Q: What does r2SCAN+rVV10 give for the reaction Si-O + NH3 → Si-NH2 + H-O of one molecule with one Si-O bond in a-TiSi2O6 (at the TS for cleavage of one typical Si–O bond (length 1.61 Å, Si–O–Si angle 134°, Si center bound to 4 O, departing O to 2 Si)) (remark: a learned potential made the glass; other bonds change too; the attacked bond doesn't fully break)?
A: The magnitude of the imaginary frequency with all other glass atoms fixed is 196 cm^-1, the r(Si_attacked–O_leaving) is 1.80 Å, the d(Si–N) between the attacked atom and the N from the molecule is 2.38 Å, the distance between the attacking molecule's nitrogen and the transferring hydrogen is 1.81 Å and the internuclear distance r from the migrating H to the leaving-group O is 1.00 Å.

Task: estimate the r2SCAN+rVV10 result for NH2 on β-Si3N4(0001) with 6.0 Cl and 6.0 NH per nm² (not dissociated, surface concentration 0.67E14 cm-2) (remark: not checked against measurements; at best metastable, as a reacted form is lower in r2SCAN+rVV10).
Answer: E_slab+ads − E_slab − E_ads,free -0.17 eV

Task: estimate the HSE result for N on O's site next to Zn on In's site in bixbyite In2O3 (Ia-3) (charge +3, spin 1/2, on the In site with 6 O at a mean 2.19 Å, about C1 symmetry, nucleus: In with 6 O at 2.11 to 2.29 Å, 3.1 Å from the atom with the most spin).
Answer: ¹¹⁵In nuclear quadrupole coupling constant 204 MHz, quadrupole asymmetry parameter 0.35, Voronoi atomic spin population ρ 0.007 electrons, PAW-sphere s spin population of the atom 0.003 electrons, p contribution to the site's PAW-sphere spin magnetisation 0.004 electrons and Nd↑ − Nd↓ in the atom's PAW sphere 0.003 electrons

Q: What does HSE06-D3(BJ)//r2SCAN+rVV10 give for the reaction PH3(g) → PH2* + H* (dissociative adsorption) at two neighbouring top atoms (bare Si and bare Si) on otherwise H-covered 4H-SiC(0001) (0.98 nm² cell) (remark: not checked against measurements; its electronic state is in doubt)?
A: The E_ads before reaction (negative = bound) is -1.30 eV and the overall reaction energy, from the separated reactants to the product is -3.58 eV.